{"compound": "ZrZn2Sb", "space_group": "I-4m2", "method": "PBEsol", "elastic constant C13 [GPa]": 56.55, "elastic constant C33 [GPa]": 201.1, "elastic constant C44 [GPa]": 72.95, "Poisson's ratio (Hill average)": 0.238, "longitudinal speed of sound in a polycrystal [km/s]": 4.954, "transverse speed of sound in a polycrystal [km/s]": 2.904}
{"compound": "tetragonal MgNa2SnSe4", "space_group": "I-4", "method": "HSE06", "remark": "doubtful: it relaxed to a cell whose proportions differ from the given one's by over 8%", "elastic constant C13 [GPa]": 24.12, "elastic constant C33 [GPa]": 22.29, "elastic constant C44 [GPa]": 14.57, "Poisson's ratio (Hill average)": 0.353, "longitudinal speed of sound in a polycrystal [km/s]": 3.215, "transverse speed of sound in a polycrystal [km/s]": 1.531}
{"compound": "tetragonal ordered Al2CS0.5Se0.5", "space_group": "I-4", "method": "PBEsol", "elastic constant C13 [GPa]": 87.16, "elastic constant C33 [GPa]": 157.6, "elastic constant C44 [GPa]": 89.62, "Poisson's ratio (Hill average)": 0.262, "longitudinal speed of sound in a polycrystal [km/s]": 7.841, "transverse speed of sound in a polycrystal [km/s]": 4.455}
{"compound": "Ir2PtCu", "space_group": "P4/mmm", "method": "HSE06", "elastic constant C13 [GPa]": 230.2, "elastic constant C33 [GPa]": 308.8, "elastic constant C44 [GPa]": 163.5, "Poisson's ratio (Hill average)": 0.314, "longitudinal speed of sound in a polycrystal [km/s]": 4.710, "transverse speed of sound in a polycrystal [km/s]": 2.455}
{"compound": "rhombohedral ScCu2TaO6", "space_group": "R3", "method": "PBEsol", "remark": "doubtful", "elastic constant C13 [GPa]": 138.9, "elastic constant C33 [GPa]": 259.9, "elastic constant C44 [GPa]": 29.92, "largest spin moment on one atom [μB]": 0.626, "Poisson's ratio (Hill average)": 0.416, "longitudinal speed of sound in a polycrystal [km/s]": 5.756}
{"compound": "trigonal PbBiPO6", "space_group": "P312", "method": "PBEsol", "elastic constant C13 [GPa]": 60.77, "elastic constant C33 [GPa]": 114.9, "elastic constant C44 [GPa]": 39.29, "Poisson's ratio (Hill average)": 0.330, "longitudinal speed of sound in a polycrystal [km/s]": 4.718, "transverse speed of sound in a polycrystal [km/s]": 2.375}
{"compound": "tetragonal NbMnPd6", "space_group": "P4/mmm", "system": "pressure: 10 GPa", "method": "HSE12", "elastic constant C13 [GPa]": 179.3, "elastic constant C33 [GPa]": 317.1, "elastic constant C44 [GPa]": 127.8, "largest spin moment on one atom [μB]": 4.548, "Poisson's ratio (Hill average)": 0.304, "longitudinal speed of sound in a polycrystal [km/s]": 5.672}
{"compound": "rhombohedral cadmium metastannate", "space_group": "R-3c", "method": "PBEsol", "elastic constant C13 [GPa]": 111.0, "elastic constant C33 [GPa]": 213.3, "elastic constant C44 [GPa]": 64.47, "median energy of the optical transitions [eV]": 7.247, "Poisson's ratio (Hill average)": 0.323, "longitudinal speed of sound in a polycrystal [km/s]": 5.914, "experimental value": "CdSnO3 (perovskite structure, Pnma): longitudinal speed of sound = 6.33 km/s (polycrystal)"}
{"compound": "trigonal KIrS2", "space_group": "P-3m1", "method": "PBEsol", "elastic constant C13 [GPa]": 39.36, "elastic constant C33 [GPa]": 111.7, "elastic constant C44 [GPa]": 31.14, "Poisson's ratio (Hill average)": 0.273, "longitudinal speed of sound in a polycrystal [km/s]": 4.660, "transverse speed of sound in a polycrystal [km/s]": 2.603}
{"compound": "hexagonal TaCu3", "space_group": "P-6m2", "method": "PBEsol", "elastic constant C13 [GPa]": 112.2, "elastic constant C33 [GPa]": 269.7, "elastic constant C44 [GPa]": 55.65, "Poisson's ratio (Hill average)": 0.386, "longitudinal speed of sound in a polycrystal [km/s]": 4.304, "transverse speed of sound in a polycrystal [km/s]": 1.854}
{"compound": "tetragonal LiCd2AlSe4", "space_group": "I-4", "method": "r²SCAN", "elastic constant C13 [GPa]": 37.47, "elastic constant C33 [GPa]": 59.16, "elastic constant C44 [GPa]": 23.66, "Poisson's ratio (Hill average)": 0.327, "longitudinal speed of sound in a polycrystal [km/s]": 3.867, "transverse speed of sound in a polycrystal [km/s]": 1.961}
{"compound": "trigonal Fe6CN2", "space_group": "P-31m", "method": "PBEsol", "elastic constant C13 [GPa]": 240.6, "elastic constant C33 [GPa]": 380.7, "elastic constant C44 [GPa]": 115.7, "largest spin moment on one atom [μB]": 1.455, "magnetocrystalline anisotropy (positive for an easy axis) [meV/atom]": -0.066, "magnetocrystalline anisotropy per volume (positive for an easy axis) [MJ/m³]": -1.166}
{"compound": "YInCO", "space_group": "R-3m", "method": "r²SCAN", "elastic constant C13 [GPa]": 81.21, "elastic constant C33 [GPa]": 223.2, "elastic constant C44 [GPa]": 57.43, "Poisson's ratio (Hill average)": 0.264, "longitudinal speed of sound in a polycrystal [km/s]": 6.240, "transverse speed of sound in a polycrystal [km/s]": 3.531}
{"compound": "KMgAsO4", "space_group": "I-4", "method": "r²SCAN", "elastic constant C13 [GPa]": 34.11, "elastic constant C33 [GPa]": 52.98, "elastic constant C44 [GPa]": 5.76, "Poisson's ratio (Hill average)": 0.380, "longitudinal speed of sound in a polycrystal [km/s]": 4.688, "transverse speed of sound in a polycrystal [km/s]": 2.065}
{"compound": "rhombohedral InAlO3", "space_group": "R3c", "method": "PBEsol", "elastic constant C13 [GPa]": 92.27, "elastic constant C33 [GPa]": 252.3, "elastic constant C44 [GPa]": 92.93, "Poisson's ratio (Hill average)": 0.264, "longitudinal speed of sound in a polycrystal [km/s]": 7.155, "transverse speed of sound in a polycrystal [km/s]": 4.050}
{"compound": "rhombohedral VS2H", "space_group": "R3m", "method": "r²SCAN+D3(BJ)", "elastic constant C13 [GPa]": 12.44, "elastic constant C33 [GPa]": 49.51, "elastic constant C44 [GPa]": 14.52, "Poisson's ratio (Hill average)": 0.243}
{"compound": "tetragonal Fe3Au2", "space_group": "P4/mmm", "method": "PBEsol", "elastic constant C13 [GPa]": 161.9, "elastic constant C33 [GPa]": 207.5, "elastic constant C44 [GPa]": 91.23, "largest spin moment on one atom [μB]": 2.891, "Poisson's ratio (Hill average)": 0.363, "longitudinal speed of sound in a polycrystal [km/s]": 4.275}
{"compound": "tetragonal B2SbAs", "space_group": "P-4m2", "method": "r²SCAN", "elastic constant C13 [GPa]": 62.88, "elastic constant C33 [GPa]": 238.5, "elastic constant C44 [GPa]": 125.0, "Poisson's ratio (Hill average)": 0.154, "Vickers hardness (empirical estimate) [GPa]": 16.30, "longitudinal speed of sound in a polycrystal [km/s]": 6.803}
{"compound": "tetragonal WCo2Zn", "space_group": "P4/mmm", "method": "HSE06", "elastic constant C13 [GPa]": 165.8, "elastic constant C33 [GPa]": 304.9, "elastic constant C44 [GPa]": 157.7, "Poisson's ratio (Hill average)": 0.269, "longitudinal speed of sound in a polycrystal [km/s]": 5.599, "transverse speed of sound in a polycrystal [km/s]": 3.146}
{"compound": "trigonal CdGeSe", "space_group": "P3m1", "method": "LDA", "elastic constant C13 [GPa]": 51.50, "elastic constant C33 [GPa]": 91.90, "elastic constant C44 [GPa]": 41.10, "Poisson's ratio (Hill average)": 0.311, "longitudinal speed of sound in a polycrystal [km/s]": 3.762, "transverse speed of sound in a polycrystal [km/s]": 1.972}
{"compound": "1T-niobium diselenide", "space_group": "P-3m1", "method": "r²SCAN+D3(BJ)", "elastic constant C13 [GPa]": 14.33, "elastic constant C33 [GPa]": 49.97, "elastic constant C44 [GPa]": 16.82, "Poisson's ratio (Hill average)": 0.218}
{"compound": "tetragonal Ba5As2OTe", "space_group": "P4/mmm", "method": "r²SCAN", "elastic constant C13 [GPa]": 18.14, "elastic constant C33 [GPa]": 64.20, "elastic constant C44 [GPa]": 16.67, "Poisson's ratio (Hill average)": 0.255, "longitudinal speed of sound in a polycrystal [km/s]": 3.617, "transverse speed of sound in a polycrystal [km/s]": 2.073}
{"compound": "Rb2HgSnSe4", "space_group": "I-42m", "method": "r²SCAN", "elastic constant C13 [GPa]": 8.79, "elastic constant C33 [GPa]": 64.37, "elastic constant C44 [GPa]": 9.07, "Poisson's ratio (Hill average)": 0.265, "longitudinal speed of sound in a polycrystal [km/s]": 2.625, "transverse speed of sound in a polycrystal [km/s]": 1.484}
{"compound": "hexagonal Sc2Mn3Fe", "space_group": "P63/mmc", "method": "PBEsol", "elastic constant C13 [GPa]": 120.8, "elastic constant C33 [GPa]": 298.1, "elastic constant C44 [GPa]": 51.73, "largest spin moment on one atom [μB]": 0.972, "Poisson's ratio (Hill average)": 0.361, "longitudinal speed of sound in a polycrystal [km/s]": 6.235}